{"compound": "tetragonal antiperovskite Cr3NAs(100)", "system": "slab thickness = 7.9 Å", "method": "r2SCAN meta-GGA", "remark": "doubtful: the cells may be in different spin or electronic states, so their differences needn't come from the stated change", "electron work function [eV]": 3.30}
{"compound": "TaRu(100)", "space_group": "Cmmm, orthorhombic", "system": "slab thickness = 12.2 Å", "method": "HSE06 hybrid DFT", "electron work function [eV]": 3.84}